Simulation summary

We ran PBE0-D3(BJ)/SMD//B3LYP-D4 on the Si–C bond-breaking reaction of Si(OH)3-CH2SiH3 (a cluster modeling SiC or SiCO) with HF2⁻ in water (1 further explicit water, etchant at 1 mol/L, associative path) (remark: this method missed its lab check; the change with temperature is unreliable; B3LYP-D4 and ωB97M-V disagree, so the saddle may be misplaced; with so few waters the separated reactants lie too high, so the etchant seems too reactive) and found that its log10 of the Eyring rate constant per bond (s⁻¹) at 80 °C and 1 M etchant is -8.9. When the aqueous cleavage of the Ge-H bond of GeF3-H by HF (3 further explicit waters, etchant at 1 mol/L, associative path) is calculated with ωB97M-V/C-PCM//B3LYP-D4 (remark: this method missed its lab check; the change with temperature is unreliable; ωB97M-V's barriers for Ge and SiGe are far above those from measured etch rates), the log10 of the Eyring rate constant per bond (s⁻¹) at 80 °C and 1 M etchant is -0.9. We ran r2SCAN-D4/SMD//B3LYP-D4 on the aqueous cleavage of the Ga-P bond of Ga(OH)2(H2O)-PH2 (a cluster model of GaP) by acid hydrolysis with H3O⁺ (no further explicit waters, etchant at 1 mol/L, hydrolysis) (remark: this method missed its lab check; the change with temperature is unreliable; the metal has fewer neighbors than in many solids, so may react far more easily than its film; the metal may hold too few waters; with so few waters the separated reactants lie too high, so the etchant seems too reactive; ωB97M-V's barriers on metals are below measured ones) and found that its log10 of the Eyring rate constant per bond (s⁻¹) at 80 °C and 1 M etchant is 3.1 and its log10 of the Eyring rate constant per bond (s⁻¹) at 160 °C and 1 M etchant is 4.9. When OH⁻ attack on an In(OH)2(H2O)-SbH2 cluster representing InSb with In–Sb bond rupture in aqueous medium (3 more waters included explicitly, 1 mol dm⁻³ etchant, proceeds by hydrolysis) is calculated with LC-ωPBE-D3(BJ)/SMD//B3LYP-D4 (remark: this method missed its lab check; the change with temperature is unreliable; the metal has fewer neighbors than in many solids, so may react far more easily than its film; the metal may hold too few waters; ωB97M-V's barriers on metals are below measured ones), the log10 of the Eyring rate constant per bond (s⁻¹) at 80 °C and 1 M etchant is -4.9. When the aqueous cleavage of the B-N bond of B(OH)2-NHB(NH2)2 (a cluster model of boron nitride) by water (+3 explicit H2O, pure H2O, associative) is calculated with PBE0-D3(BJ)/SMD//B3LYP-D4 (remark: this method missed its lab check; the change with temperature is unreliable), the log10 of the Eyring rate constant per bond (s⁻¹) in pure water at 80 °C is -0.2 and the log10 of the Eyring rate constant per bond (s⁻¹) in pure water at 160 °C is 0.4. When the hydrolytic cleavage of the Si–H bond in SiH2F-H in liquid water (+3 explicit H2O, pure H2O, associative) is calculated with LC-ωPBE-D3(BJ)/SMD//B3LYP-D4 (remark: this method missed its lab check; the change with temperature is unreliable), the log10 of the Eyring rate constant per bond (s⁻¹) in pure water at 80 °C is 1.3 and the log10 of the Eyring rate constant per bond (s⁻¹) in pure water at 160 °C is 2.3. We ran PBE0-D3(BJ)/SMD//B3LYP-D4 on attack by HF2⁻(aq) on the SiON model cluster Si(OSiH3)3-NHSiH3 with rupture of the Si–N bond (plus 3 explicit H2O, etchant conc. 1 M, proceeding associatively) (remark: this method missed its lab check; the change with temperature is unreliable; ωB97M-V's Si-N barriers are far below those from measured etch rates) and found that its log10 of the Eyring rate constant per bond (s⁻¹) at 80 °C and 1 M etchant is 3.1. We ran r2SCAN-D4/SMD//B3LYP-D4 on HF2⁻ attack on a Ge(GeH3)(SiH3)(OH)-SiH3 cluster representing SiGe with Ge–Si bond rupture in aqueous medium (3 additional explicit water molecules, 1 M etchant, direct pathway without adduct formation) (remark: this method missed its lab check; the change with temperature is unreliable; rough, as its top isn't a saddle; ωB97M-V's barriers for Ge and SiGe are far above those from measured etch rates) and found that its log10 of the Eyring rate constant per bond (s⁻¹) at 80 °C and 1 M etchant is -9.8. When aqueous-phase Si–C scission by F⁻ in the Si(OH)3-CH2CH2SiH3 cluster model of SiC or SiCO (plus 3 explicit H2O, etchant conc. 1 M, proceeding associatively) is calculated with r2SCAN-D4/SMD//B3LYP-D4 (remark: this method missed its lab check; the change with temperature is unreliable), the log10 of the Eyring rate constant per bond (s⁻¹) at 80 °C and 1 M etchant is -10.9. When water-induced Si–F bond rupture facilitated by HF in Si(OSiH3)3–F (a cluster mimicking fluorinated SiO2) under aqueous conditions (plus 3 explicit H2O, etchant conc. 1 M, proceeding associatively) is calculated with ωB97M-V/C-PCM//B3LYP-D4 (remark: this method missed its lab check; the change with temperature is unreliable), the log10 of the Eyring rate constant per bond (s⁻¹) at 80 °C and 1 M etchant is -3.0. When the Si wet-etch reaction in which two HF molecules cleave the Si-Si bond of the model cluster SiH(SiH3)2-SiH3 in water (3 additional explicit water molecules, 1 M preassociated etchant, associative pathway) is calculated with LC-ωPBE-D3(BJ)/SMD//B3LYP-D4 (remark: this method missed its lab check; the change with temperature is unreliable), the log10 of the Eyring rate constant per bond (s⁻¹) at 80 °C and 1 M preassociated etchant is -10.5. We ran LC-ωPBE-D3(BJ)/SMD//B3LYP-D4 on the aqueous cleavage of the Si-Si bond of SiH2(OH)-Si(OH)3 (a cluster model of silicon) by HF2⁻ (3 further explicit waters, etchant at 1 mol/L, associative path) (remark: this method missed its lab check; the change with temperature is unreliable; B3LYP-D4 and ωB97M-V disagree, so the saddle may be misplaced) and found that its log10 of the Eyring rate constant per bond (s⁻¹) at 80 °C and 1 M etchant is -5.0.